DFT results

Crystal	Case	Theory	Remark	Result
SiO$_2$(101) surface (α-cristobalite) bearing 4.9 OH/nm² as single silanols	reaction O-GaMe2* + H2O → O-GaMe(OH)* + CH4 (co-reactant's ligand exchange; following O-H* + GaMe3 → O-GaMe2* + CH4; the grafted Ga is bonded to one O and one OH of the surface), A = 1.63 nm² per surface cell	r2SCAN+rVV10	this method missed its lab check on barriers	forward reaction barrier from the adsorbed state 1.16 eV; energy of the transition state above the separated reactants 0.28 eV; reverse reaction barrier relative to the adsorbed product state 1.06 eV
Si(111) whose top-layer Si atoms each carry one H	etch step (*Si)3SiH + Br2(g) → (*Si)2SiHBr + *SiBr (Br2 breaking the Si-Si back bond), surface area of 1.15 nm² per cell	rev-vdW-DF2//r2SCAN+rVV10	r2SCAN+rVV10 missed its lab check on barriers; a lower path may exist	intrinsic barrier from the adsorbed state 0.85 eV; ΔE$_{TS}$ (relative to the separated reactants) 0.53 eV; maximum energy climb along the reaction path, from any state to a later one 0.85 eV